{"formula": "fluorine interstitial in a-In2O3", "case": "electron chemical potential at the CBM, ½F2 as the reservoir", "xc": "HSE06 (relaxed in HSE06)", "remark": "a learned potential made the glass; not checked against measurements", "site-to-site standard deviation of the formation energy in charge state -1 [eV]": 0.30}
{"formula": "single H trapped at an O vacancy in amorphous In–Zn–O with an In:Zn cation ratio of 5:1", "case": "n-type limit (EF at the CBM), references ½O2 and ½H2", "xc": "DFT-r2SCAN", "remark": "a learned potential made the glass; not checked against measurements; some of its traps are shallow in r2SCAN, and may ionise in a larger cell", "site-to-site standard deviation of the formation energy in charge state -1 [eV]": 0.67}
{"formula": "interstitial H in non-crystalline In-Ga oxide of metal ratio In:Ga = 1:2", "case": "electron chemical potential at the CBM, ½H2 as the reservoir", "xc": "DFT-r2SCAN", "remark": "a learned potential made the glass; not checked against measurements; some of its traps are shallow in r2SCAN, and may ionise in a larger cell", "site-to-site standard deviation of the formation energy in charge state -1 [eV]": 0.38}
{"formula": "Cl dopant at the O site of amorphous Ga-Zn-O with cation ratio Ga:Zn = 1:5", "case": "n-type limit (EF at the CBM), references ½Cl2 and ½O2", "xc": "DFT-HSE06", "remark": "a learned potential made the glass; not checked against measurements; some of its traps are shallow in r2SCAN, and may ionise in a larger cell", "site-to-site standard deviation of the formation energy in charge state -1 [eV]": 0.59}
{"formula": "interstitial oxygen in amorphous indium gallium zinc oxide (In:Ga:Zn = 2:3:1)", "case": "electron chemical potential at the CBM, ½O2 as the reservoir", "xc": "DFT-r2SCAN", "remark": "a learned potential made the glass; not checked against measurements, and a related check on crystals missed", "site-to-site standard deviation of the formation energy in charge state 0 [eV]": 0.23, "site-to-site standard deviation of the formation energy in charge state -2 [eV]": 0.35}
{"formula": "O vacancy binding two H atoms in amorphous In-Ga-Zn-O (In:Ga:Zn = 2:1:2)", "case": "n-type limit (EF at the CBM), references ½O2 and ½H2", "xc": "HSE06 (relaxed in HSE06)", "remark": "a learned potential made the glass; not checked against measurements", "site-to-site standard deviation of the formation energy in charge state 0 [eV]": 0.33}
{"formula": "interstitial fluorine in amorphous indium gallium zinc oxide (In:Ga:Zn = 1:4:1)", "case": "electron chemical potential at the CBM, ½F2 as the reservoir", "xc": "HISS", "remark": "a learned potential made the glass; not checked against measurements", "site-to-site standard deviation of the formation energy in charge state -1 [eV]": 0.37}
{"formula": "N_O defect in a-In-Ga-Zn-O with a cation ratio of In:Ga:Zn = 5:1:6", "case": "n-type limit (EF at the CBM), references ½N2 and ½O2", "xc": "DFT-HSE06", "remark": "a learned potential made the glass; not checked against measurements, and a related check on crystals missed", "site-to-site standard deviation of the formation energy in charge state +1 [eV]": 0.50, "site-to-site standard deviation of the formation energy in charge state -1 [eV]": 0.30}
{"formula": "V_O in low-density a-InGaZnO4 (5.53 g/cm³)", "case": "electron chemical potential at the CBM, ½O2 as the reservoir", "xc": "HISS", "remark": "a learned potential made the glass; not checked against measurements", "site-to-site standard deviation of the formation energy in charge state +2 [eV]": 0.67}
{"formula": "N on O's site in amorphous In-Zn oxide (In:Zn = 2:1)", "case": "Fermi level at the conduction band minimum, against ½N2 and ½O2", "xc": "DFT-HSE06", "remark": "a learned potential made the glass; not checked against measurements, and a related check on crystals missed; a single hole may be bound too weakly", "site-to-site standard deviation of the formation energy in charge state 0 [eV]": 0.21}
{"formula": "F dopant at the O site of amorphous In-Ga-O with cation ratio In:Ga = 3:1", "case": "n-type limit (EF at the CBM), references ½F2 and ½O2", "xc": "DFT-r2SCAN", "remark": "a learned potential made the glass; not checked against measurements; some sites trap no further electrons; some of its traps are shallow in r2SCAN, and may ionise in a larger cell", "site-to-site standard deviation of the formation energy in charge state -1 [eV]": 0.71}
{"formula": "N_O defect in a-In-Ga-Zn-O with a cation ratio of In:Ga:Zn = 3:2:1", "case": "n-type limit (EF at the CBM), references ½N2 and ½O2", "xc": "DFT-r2SCAN", "remark": "a learned potential made the glass; not checked against measurements, and a related check on crystals missed; a single hole may be bound too weakly", "site-to-site standard deviation of the formation energy in charge state 0 [eV]": 0.20}
{"formula": "O vacancy binding two H atoms in amorphous In-Ga-Zn-O (In:Ga:Zn = 10:1:1)", "case": "n-type limit (EF at the CBM), references ½O2 and ½H2", "xc": "HSE06 (relaxed in HSE06)", "remark": "a learned potential made the glass; not checked against measurements", "site-to-site standard deviation of the formation energy in charge state +2 [eV]": 0.47, "site-to-site standard deviation of the formation energy in charge state 0 [eV]": 0.38}
{"formula": "an O vacancy in amorphous In-Ga-Zn oxide (In:Ga:Zn = 3:1:1)", "case": "Fermi level at the conduction band minimum, against ½O2", "xc": "DD-PBE0", "remark": "a learned potential made the glass; not checked against measurements", "site-to-site standard deviation of the formation energy in charge state +2 [eV]": 0.68}
{"formula": "Cl_O defect in a-In-Ga-Zn-O with a cation ratio of In:Ga:Zn = 1:1:4", "case": "n-type limit (EF at the CBM), references ½Cl2 and ½O2", "xc": "HISS", "remark": "a learned potential made the glass; not checked against measurements; some of its traps are shallow in r2SCAN, and may ionise in a larger cell", "site-to-site standard deviation of the formation energy in charge state -1 [eV]": 0.63}
{"formula": "F on O's site in amorphous In-Ga-Zn oxide (In:Ga:Zn = 1:3:2)", "case": "Fermi level at the conduction band minimum, against ½F2 and ½O2", "xc": "HISS", "remark": "a learned potential made the glass; not checked against measurements", "site-to-site standard deviation of the formation energy in charge state +1 [eV]": 0.48}
{"formula": "interstitial hydrogen in amorphous indium gallium zinc oxide (In:Ga:Zn = 2:1:1)", "case": "electron chemical potential at the CBM, ½H2 as the reservoir", "xc": "DFT-HSE06", "remark": "a learned potential made the glass; not checked against measurements; some of its traps are shallow in r2SCAN, and may ionise in a larger cell", "site-to-site standard deviation of the formation energy in charge state -1 [eV]": 0.44}
{"formula": "an O vacancy holding two H in amorphous In-Ga oxide (In:Ga = 1:1)", "case": "Fermi level at the conduction band minimum, against ½O2 and ½H2", "xc": "DD-PBE0", "remark": "a learned potential made the glass; not checked against measurements", "site-to-site standard deviation of the formation energy in charge state +2 [eV]": 0.34, "site-to-site standard deviation of the formation energy in charge state 0 [eV]": 0.24}
{"formula": "interstitial H in non-crystalline In-Ga oxide of metal ratio In:Ga = 2:1", "case": "electron chemical potential at the CBM, ½H2 as the reservoir", "xc": "DD-PBE0", "remark": "a learned potential made the glass; not checked against measurements", "site-to-site standard deviation of the formation energy in charge state +1 [eV]": 0.23, "σ(E_form) over sites (q = -1, hydride only at q = -1) [eV]": 0.32}
{"formula": "V_O in a-In-Ga-Zn-O (In:Ga:Zn = 4:1:1)", "case": "electron chemical potential at the CBM, ½O2 as the reservoir", "xc": "HSE06 (relaxed in HSE06)", "remark": "a learned potential made the glass; not checked against measurements; some of its traps are shallow in r2SCAN, and may ionise in a larger cell", "site-to-site standard deviation of the formation energy in charge state 0 [eV]": 0.28}
{"formula": "interstitial fluorine in amorphous indium gallium zinc oxide (In:Ga:Zn = 2:2:1)", "case": "electron chemical potential at the CBM, ½F2 as the reservoir", "xc": "DFT-r2SCAN", "remark": "a learned potential made the glass; not checked against measurements", "site-to-site standard deviation of the formation energy in charge state -1 [eV]": 0.34}
{"formula": "interstitial chlorine in amorphous indium gallium zinc oxide (In:Ga:Zn = 4:2:3)", "case": "electron chemical potential at the CBM, ½Cl2 as the reservoir", "xc": "DFT-HSE06", "remark": "a learned potential made the glass; not checked against measurements", "site-to-site standard deviation of the formation energy in charge state -1 [eV]": 0.48}
{"formula": "single H trapped at an O vacancy in amorphous Ga–Zn–O with an Ga:Zn cation ratio of 5:1", "case": "n-type limit (EF at the CBM), references ½O2 and ½H2", "xc": "DD-PBE0", "remark": "a learned potential made the glass; not checked against measurements", "site-to-site standard deviation of the formation energy in charge state +1 [eV]": 0.42, "site-to-site standard deviation of the formation energy in charge state -1 [eV]": 0.43}
{"formula": "O vacancy filled by one H in amorphous In-Ga-Zn oxide, In:Ga:Zn atomic ratio 5:1:3", "case": "n-type limit (EF at the CBM), references ½O2 and ½H2", "xc": "DFT-r2SCAN", "remark": "a learned potential made the glass; not checked against measurements", "site-to-site standard deviation of the formation energy in charge state +1 [eV]": 0.37}